Calculations on interstitial H near SiO2-covered polar faces of GaN (Ga-polar (0001) GaN/SiO2 interface #1, site 1.2 Å into GaN, 1-fold coordinated to N at q = +1, 1-fold to Ga at q = -1) with HISS (remark: one site in one model; its depth differs with its charge; the same calculation in HSE06 missed its lab check) yield an ε(+1/-1) − E_VBM, GaN of 2.26 eV. With TASK, we obtain for an N vacancy decorated with 2 H atoms in the interfacial region of Al2O3 on GaN(0001) (0.9 Å inside GaN from interface 2, Al2O3/GaN on the (000-1) N face) (remark: one site in one model; the passivant doesn't stay bonded at the defect; includes a wider rearrangement of the stack; the defect moves or rebonds away from this site; an unsure charge correction; the same calculation in HSE06 missed its lab check) an ε(+5/+3) − E_VBM, GaN of 0.06 eV.